First-principles data

GGA-PBE run on tetragonal CuF4Rb (I4/mcm) finished: heat of formation = -1.94 eV atom⁻¹
r²SCAN run on KFeP (P4/nmm), no spin finished: heat of formation = -0.37 eV atom⁻¹
r²SCAN+rVV10 run on ilmenite (FeO3Ti) finished: heat of formation = -2.59 eV atom⁻¹ [experiment: formation enthalpy -1231.9 kJ/mol, or -2.5537 eV/atom (ilmenite, 298 K, internally consistent dataset, optimised value)]
r²SCAN+rVV10 run on tetragonal CrLi2Se2 (I-42d) finished: heat of formation = -0.97 eV atom⁻¹
r²SCAN+rVV10 run on hexagonal AsCdCs (P-6m2) finished: heat of formation = -0.53 eV atom⁻¹
r²SCAN+rVV10 run on hexagonal AlBaSn (P-6m2) finished: heat of formation = -0.58 eV atom⁻¹
r²SCAN run on monoclinic Al2Li2S5Zn (C2) finished: heat of formation = -1.35 eV atom⁻¹
r²SCAN run on triclinic Bi2HgNa4O8 (P-1) finished: heat of formation = -1.27 eV atom⁻¹